{"formula": "RaSnF6", "sg": "R-3, no. 148", "xc": "r2SCAN+D3(BJ)", "static dielectric constant κ": 7.8}
{"formula": "AgAl3Sb2Te2", "sg": "P-4m2, no. 115", "xc": "r2SCAN", "remark": "doubtful", "electron effective mass [m_e]": 0.15}
{"formula": "Mo5Pt", "sg": "Cmmm, no. 65", "case": "on the lattice of V5Pt", "xc": "r2SCAN", "DOS within ~0.2 eV of EF [states/eV per atom]": 0.917, "direction-averaged ωp [eV]": 5.734, "orientationally averaged ρλ figure of merit [10⁻¹⁶ Ω m²]": 7.241}
{"formula": "Pt2CuZn5", "sg": "I4/mmm, no. 139", "xc": "r2SCAN+rVV10", "E_form [eV atom⁻¹]": -0.38}
{"formula": "Rb2InBiI6", "sg": "R3, no. 146", "xc": "r2SCAN", "reciprocal of the direction-averaged inverse hole effective mass [m_e]": 0.163, "Voigt–Reuss–Hill shear modulus [GPa]": 4.25, "aggregate Young's modulus Y (VRH) [GPa]": 11.39, "C11 [GPa]": 19.49, "C12 [GPa]": 11.30}
{"formula": "ordered Hg0.2Zn0.8S0.2Te0.8", "sg": "R3m, no. 160", "xc": "PBEsol", "compression modulus [GPa]": 51}
{"formula": "anti-rutile Ti2N", "case": "+1.5% uniaxial strain along [110]", "xc": "HSE06", "lowest optical phonon frequency at Γ (imaginary shown as negative) [1/cm]": 69.59}
{"formula": "Cu2MnSnTeSe3", "sg": "Cm", "xc": "LDA", "V/N [Å³/atom]": 23.6}